Calculated properties

SiCl4 adsorbed on hydroxylated tetragonal SrTiO3(001), SrO-ended, with 3.3 OH that bridge two Sr and 3.3 lattice OH per nm², coverage 0.83 per nm², intact by r2SCAN+rVV10 (remark: the real surface's reconstruction is left out; the surface is metastable, as it has a lower form; at best metastable, as a reacted form is lower in r2SCAN+rVV10; a bond of the surface opens) => shortest interfacial Cl-Sr bond, adsorbate Cl to substrate Sr 2.89 Å, shortest interfacial Si-O bond, adsorbate Si to substrate O 1.69 Å, largest Si-Cl bond length change upon adsorption 0.288 Å